a-Ga-Zn-O (cation ratio Ga:Zn = 1:1), Zn atom (bonded to 4 O; 3.06 Å from the defect) at an O vacancy with one H 2.2 Å away (charge -1; as H on metal; the missing O was bonded to 1 Ga and 3 Zn; the metals nearest to the vacant site are Zn at 1.5 Å, Zn at 1.9 Å, Zn at 2.1 Å, Ga at 2.3 Å and Ga at 3.4 Å)
functional: LAK on r2SCAN geometries
remark: such values missed their lab check; a learned potential made the glass; the structure isn't a minimum in HSE06; metals trap two of the electrons; the sign means little, as η is near 1
⁶⁷Zn C_Q: 21.6 MHz

a-Ga-Zn-O (cation ratio Ga:Zn = 1:2), Zn atom (bonded to 4 O at 1.92 to 1.98 Å) (the lower in coupling of 2 such), quenched structure 6, no defects
functional: DFT (r2SCAN)
remark: such values missed their lab check; a learned potential made the glass
⁶⁷Zn C_Q: 7.8 MHz
electric field gradient asymmetry parameter: 0.80

a-In-Zn-O (cation ratio In:Zn = 2:1), Zn atom (bonded to 4 O; 3.16 Å from the defect) at an O vacancy holding one H (charge +1; as H on metal; the missing O was bonded to 3 In; nearest metals In at 2.1 Å, In at 2.2 Å, In at 2.5 Å, Zn at 3.1 Å and Zn at 3.1 Å)
functional: HSE06 on r2SCAN geometries
remark: such values missed their lab check; a learned potential made the glass
⁶⁷Zn C_Q: -17.0 MHz

a-In-Zn-O (cation ratio In:Zn = 1:5), Zn atom (with a share of the trapped electrons; neighbours O at 2.05, 2.08 and 2.34 Å; H at 2.16 Å; nearest metal Zn at 2.52 Å; 1.7 Å from the defect) at an O vacancy holding one H (charge -1; as H on metal; the missing O was bonded to 1 In and 3 Zn; nearest metals Zn at 1.7 Å, Zn at 1.9 Å, In at 2.1 Å, Zn at 2.6 Å and Zn at 2.9 Å)
functional: HSE06 on r2SCAN geometries
remark: such values missed their lab check; a learned potential made the glass; it may ionize in a larger cell; metals trap two of the electrons, and in HSE06 such forms are almost never as stable as charge +1; the sign means little, as η is near 1
⁶⁷Zn C_Q: -20.8 MHz
electric field gradient asymmetry parameter: 0.83

a-In-Zn-O (cation ratio In:Zn = 5:1), Zn atom (bonded to 4 O; 2.52 Å from the defect) at interstitial H (charge -1; as a hydroxyl; nearest metals Zn at 2.5 Å, In at 2.6 Å, In at 2.9 Å, In at 2.9 Å and In at 3.0 Å)
functional: LAK on r2SCAN geometries
remark: such values missed their lab check; a learned potential made the glass; it may ionize in a larger cell; metals trap two of the electrons, and in HSE06 such forms are almost never as stable as charge +1
⁶⁷Zn C_Q: 42.5 MHz

a-InGaZnO (In:Ga:Zn = 3:1:2), Zn atom (bonded to 4 O; 3.05 Å from the defect) at an O vacancy with one H 4.0 Å away (charge -1; as H on metal; the missing O was bonded to 2 In and 2 Zn; the metals nearest to the vacant site are In at 1.3 Å, In at 1.7 Å, In at 2.8 Å, Zn at 3.8 Å and Ga at 3.8 Å)
functional: DFT (r2SCAN)
remark: such values missed their lab check; a learned potential made the glass; metals trap two of the electrons, and in HSE06 such forms are almost never as stable as charge +1
⁶⁷Zn C_Q: 15.9 MHz
electric field gradient asymmetry parameter: 0.45

amorphous Ga-Zn oxide (Ga:Zn = 1:5), Zn atom (bonded to 4 O; 3.61 Å from the defect) (the higher in coupling of 2 such) at an O vacancy holding one H (charge -1; as H on metal; the missing O was bonded to 4 Zn; nearest metals Zn at 1.9 Å, Zn at 2.0 Å, Zn at 2.1 Å, Zn at 2.2 Å and Zn at 3.4 Å)
functional: LAK on r2SCAN geometries
remark: such values missed their lab check; a learned potential made the glass; it may ionize in a larger cell; metals trap two of the electrons, and in HSE06 such forms are almost never as stable as charge +1
⁶⁷Zn C_Q: 26.2 MHz

a-In-Zn-O (cation ratio In:Zn = 1:3), Zn atom (bonded to 4 O and 1 H; to 4 O without the defect; 1.71 Å from the defect) at an O vacancy with one H 2.1 Å away (charge -1; as H on metal; the missing O was bonded to 2 In and 2 Zn; the metals nearest to the vacant site are Zn at 1.7 Å, In at 2.0 Å, Zn at 2.3 Å, In at 2.6 Å and Zn at 2.6 Å)
functional: LAK on r2SCAN geometries
remark: such values missed their lab check; a learned potential made the glass; it may ionize in a larger cell; metals trap two of the electrons, and in HSE06 such forms are almost never as stable as charge +1
⁶⁷Zn C_Q: 26.5 MHz

a-InGaZnO (In:Ga:Zn = 2:1:3), Zn atom (bonded to 4 O; 3.47 Å from the defect) at interstitial H (charge -1; as a hydroxyl; nearest metals Zn at 2.5 Å, Ga at 2.7 Å, Zn at 2.7 Å, In at 2.9 Å and In at 2.9 Å)
functional: DFT (r2SCAN)
remark: such values missed their lab check; a learned potential made the glass; it may ionize in a larger cell; metals trap two of the electrons, and in HSE06 such forms are almost never as stable as charge +1; includes a lasting rearrangement of the glass
⁶⁷Zn C_Q: 29.2 MHz
electric field gradient asymmetry parameter: 0.72

a-Ga-Zn-O (cation ratio Ga:Zn = 5:1), Zn atom (bonded to 5 O at 1.95 to 2.33 Å), quenched structure 4, no defects
functional: DFT (r2SCAN)
remark: such values missed their lab check; a learned potential made the glass; the sign means little, as η is near 1
⁶⁷Zn C_Q: -13.0 MHz
electric field gradient asymmetry parameter: 0.96

a-In-Zn-O (cation ratio In:Zn = 1:2), Zn atom (bonded to 4 O; 3.51 Å from the defect) at interstitial H (charge +1; as a hydroxyl; nearest metals Zn at 2.3 Å, Zn at 2.5 Å, Zn at 2.5 Å, In at 2.6 Å and Zn at 2.7 Å)
functional: LAK on r2SCAN geometries
remark: such values missed their lab check; a learned potential made the glass
⁶⁷Zn C_Q: 17.9 MHz

a-Ga-Zn-O (cation ratio Ga:Zn = 2:1), Zn atom (bonded to 4 O; to 5 O without the defect; 2.37 Å from the defect) at an O vacancy (charge +2; the missing O was bonded to 2 Ga and 2 Zn; nearest metals Ga at 2.2 Å, Zn at 2.4 Å, Ga at 2.4 Å, Zn at 2.7 Å and Zn at 2.8 Å)
functional: LAK on r2SCAN geometries
remark: such values missed their lab check; a learned potential made the glass
⁶⁷Zn C_Q: -30.0 MHz

amorphous In-Ga-Zn oxide (In:Ga:Zn = 1:1:2), Zn atom (bonded to 5 O; 3.77 Å from the defect) at interstitial H (charge -1; as H on metal; nearest metals Zn at 1.6 Å, Zn at 1.9 Å, Ga at 2.5 Å, Zn at 2.6 Å and Ga at 3.0 Å)
functional: DFT (r2SCAN)
remark: such values missed their lab check; a learned potential made the glass; usually not the lowest form at this charge; the sign means little, as η is near 1
⁶⁷Zn C_Q: -12.2 MHz
electric field gradient asymmetry parameter: 0.92

a-InGaZnO (In:Ga:Zn = 2:1:2), Zn atom (bonded to 4 O; 2.92 Å from the defect) at an O vacancy (charge 0; the missing O was bonded to 2 In and 1 Zn; nearest metals In at 1.7 Å, In at 1.9 Å, Zn at 2.0 Å, Zn at 2.9 Å and Ga at 3.6 Å)
functional: LAK on r2SCAN geometries
remark: such values missed their lab check; a learned potential made the glass
⁶⁷Zn C_Q: 14.9 MHz

a-InGaZnO (In:Ga:Zn = 1:1:4), Zn atom (with a share of the trapped electrons; neighbours O at 2.04, 2.05 and 2.11 Å; nearest metal Zn at 2.58 Å; 1.67 Å from the defect) at an O vacancy (charge 0; the missing O was bonded to 3 Zn; nearest metals Zn at 1.6 Å, Zn at 1.7 Å, Zn at 2.1 Å, Zn at 3.0 Å and Zn at 3.0 Å)
functional: LAK on r2SCAN geometries
remark: such values missed their lab check; a learned potential made the glass
⁶⁷Zn C_Q: -10.6 MHz
electric field gradient asymmetry parameter: 0.33

a-InGaZnO (In:Ga:Zn = 1:3:6), Zn atom (bonded to 4 O; 3.34 Å from the defect) at an O vacancy with one H 3.6 Å away (charge -1; as H on metal; the missing O was bonded to 4 Zn; the metals nearest to the vacant site are Zn at 1.6 Å, In at 1.6 Å, Zn at 1.9 Å, Zn at 3.3 Å and Zn at 3.5 Å)
functional: DFT (r2SCAN)
remark: such values missed their lab check; a learned potential made the glass; metals trap two of the electrons, and in HSE06 such forms are almost never as stable as charge +1
⁶⁷Zn C_Q: 28.3 MHz
electric field gradient asymmetry parameter: 0.63

a-InGaZnO (In:Ga:Zn = 2:1:1), Zn atom (bonded to 5 O at 1.96 to 2.32 Å), quenched structure 8, no defects
functional: DFT (r2SCAN)
remark: such values missed their lab check; a learned potential made the glass
⁶⁷Zn C_Q: 29.6 MHz
electric field gradient asymmetry parameter: 0.46

a-InGaZnO (In:Ga:Zn = 5:1:6), Zn atom (bonded to 4 O at 1.92 to 2.12 Å), quenched structure 6, no defects
functional: HSE06 on r2SCAN geometries
remark: such values missed their lab check; a learned potential made the glass
⁶⁷Zn C_Q: 40.3 MHz

amorphous In-Ga-Zn oxide (In:Ga:Zn = 2:3:1), Zn atom (neighbours O at 1.91, 1.95, 2.10, 2.11 and 2.45 Å; nearest metal Ga at 2.93 Å; 3.05 Å from the defect) at interstitial H (charge +1; as a hydroxyl; nearest metals Ga at 2.5 Å, In at 2.7 Å, In at 2.9 Å, Zn at 3.1 Å and Ga at 3.1 Å)
functional: LAK on r2SCAN geometries
remark: such values missed their lab check; a learned potential made the glass
⁶⁷Zn C_Q: -25.3 MHz
electric field gradient asymmetry parameter: 0.68

a-In-Zn-O (cation ratio In:Zn = 1:1), Zn atom (bonded to 4 O; to 5 O without the defect; 2.15 Å from the defect) at an O vacancy with one H 2.3 Å away (charge -1; as H on metal; the missing O was bonded to 1 In and 3 Zn; the metals nearest to the vacant site are In at 1.9 Å, Zn at 2.0 Å, Zn at 2.2 Å, Zn at 2.2 Å and In at 3.0 Å)
functional: LAK on r2SCAN geometries
remark: such values missed their lab check; a learned potential made the glass; it may ionize in a larger cell; metals trap two of the electrons, and in HSE06 such forms are almost never as stable as charge +1; the sign means little, as η is near 1
⁶⁷Zn C_Q: -26.6 MHz